Compound & Case & Functional & Remark & Result \\
\hline
Cl interstitial in an amorphous In-Ga mixed oxide (In:Ga = 2:1 by moles of metal) & mean over sites & HSE06 + transition-state theory with r2SCAN prefactors & a learned potential made the glass; not checked against measurements; a lower hop is often missed; one hop doesn't show how mobile it is & lg of the lowest-barrier Cl migration-hop rate in s⁻¹, charge -1, at 100 °C -4.7; lg of the lowest-barrier Cl migration-hop rate in s⁻¹, charge -1, at 250 °C 0.3; lg of the lowest-barrier Cl migration-hop rate in s⁻¹, charge -1, at 400 °C 3.1 \\
one H trapped in an O vacancy in amorphous InGaZnO$_4$ & mean over sites & DD-PBE0 + transition-state theory with r2SCAN prefactors & a learned potential made the glass; not checked against measurements; in r2SCAN it would probably ionise first at some sites & order of magnitude (log10) of the per-second rate of the lowest-barrier H hop among the metals at 100 °C, charge state +1 -11.6; order of magnitude (log10) of the per-second rate of the lowest-barrier H hop among the metals at 250 °C, charge state +1 -4.5; order of magnitude (log10) of the per-second rate of the lowest-barrier H hop among the metals at 400 °C, charge state +1 -0.5 \\
H interstitial in an amorphous In-Ti mixed oxide (In:Ti = 5:1 by moles of metal) & mean over sites & HISS + transition-state theory with r2SCAN prefactors & a learned potential made the glass; not checked against measurements; leaves out hops that are too fast for the theory, which lowers the mean & base-10 logarithm of the transition-state-theory rate (per second) of the lowest-barrier proton migration step to another O, q = +1, 100 °C 2.3; base-10 logarithm of the transition-state-theory rate (per second) of the lowest-barrier proton migration step to another O, q = +1, 250 °C 5.5; base-10 logarithm of the transition-state-theory rate (per second) of the lowest-barrier proton migration step to another O, q = +1, 400 °C 7.3 \\
O interstitial in an amorphous Ga-Zn mixed oxide (Ga:Zn = 2:1 by moles of metal) & mean over sites & HISS + transition-state theory with r2SCAN prefactors & a learned potential made the glass; not checked against measurements; it may sooner change its charge at most sites; a lower hop is often missed & log10 of the lowest-barrier hop rate per second, charge 0, O-O bond passing to another pair of O, at 100 °C -9.9; log10 of the lowest-barrier hop rate per second, charge 0, O-O bond passing to another pair of O, at 250 °C -3.3; log10 of the lowest-barrier hop rate per second, charge 0, O-O bond passing to another pair of O, at 400 °C 0.3 \\
F interstitial in an amorphous Ga-Zn mixed oxide (Ga:Zn = 1:2 by moles of metal) & mean over sites & HSE06 + transition-state theory with r2SCAN prefactors & a learned potential made the glass; not checked against measurements; a lower hop is often missed; one hop doesn't show how mobile it is & lg of the lowest-barrier F migration-hop rate in s⁻¹, charge -1, at 100 °C 1.5; lg of the lowest-barrier F migration-hop rate in s⁻¹, charge -1, at 250 °C 4.8; lg of the lowest-barrier F migration-hop rate in s⁻¹, charge -1, at 400 °C 6.6 \\